First-principles data

Calculations on Rb2MnTeO6 (space group P-31c) with r2SCAN+U yield a TCW of -5.9 K.